Q: What does MACE-MPA-0 (machine-learned potential) give for K1 Na1 O2 Zn1 (C2/m, #12)?
A: The formation energy per atom is -1.41 eV/atom.

Q: What does DFT-PBEsol give for ordered Hf0.5Ti0.5As0.5Sb0.5 (P3m1, #156) (12% unlike-species pairs, P3m1 ordering)?
A: The formation energy per atom is -0.73 eV/atom.

Task: estimate the DFT-r2SCAN result for Al4 In1 N2 P3 (I-4m2, #119).
Answer: formation energy per atom -0.70 eV/atom

Q: What does DFT-PBEsol give for B2 Ir1 (Pmmn, #59)?
A: The formation energy per atom is -0.12 eV/atom.

Q: What does DFT-PBEsol give for In1 S2 Sc1 (P2, #3)?
A: The formation energy per atom is -1.11 eV/atom.

Q: What does optB88-vdW give for Nb3 Pd1 Ta2 (Cmmm, #65) (remark: doubtful: it includes the strain energy of another functional's geometry)?
A: The formation energy per atom is -0.08 eV/atom.

Q: What does MACE-MPA-0 (machine-learned potential) give for Al1 Li1 O2 (I-42d, #122)?
A: The formation energy per atom is -2.85 eV/atom.
Experimentally, Al1 Li1 O2 (γ, P41212) has a formation enthalpy of -1188.7 kJ/mol, or -3.0799 eV/atom (298.15 K, solution calorimetry).

Task: estimate the MACE-MPA-0 (machine-learned potential) result for ordered Ti1.5Hf1.5C2 (P3m1, #156).
Answer: formation energy per atom -0.75 eV/atom

Q: What does DFT-r2SCAN give for Ba3 Lu2 Se6 (I4/mmm, #139)?
A: The formation energy per atom is -2.20 eV/atom.

Q: What does MACE-MPA-0 (machine-learned potential) give for ordered PbAgBiSe1.5S1.5 (Pm, #6)?
A: The formation energy per atom is -0.33 eV/atom.

Task: estimate the PET-MAD-S 1.6 (machine-learned potential) result for V2Ir3Zn (P4/mmm).
Answer: formation energy per atom -0.49 eV/atom

Q: What does DFT (LDA) give for Ge1 In1 Zr2 (P4/mmm, #123) (remark: doubtful: it includes the strain energy of another functional's geometry)?
A: The formation energy per atom is -0.55 eV/atom.

Task: estimate the DFT (LDA) result for Mg1 O1 Sc2 (R-3m, #166).
Answer: formation energy per atom -1.77 eV/atom

Task: estimate the MACE-MPA-0 (machine-learned potential) result for Nb2IrCo (R-3m).
Answer: formation energy per atom -0.15 eV/atom

Q: What does LAK give for Ga1 In4 Sn3 Zr8 (I4/mmm, #139) (remark: doubtful: it includes the strain energy of another functional's geometry)?
A: The formation energy per atom is -0.35 eV/atom.

Q: What does DFT (LDA) give for NbAgCu4 (F-43m)?
A: The formation energy per atom is 0.06 eV/atom.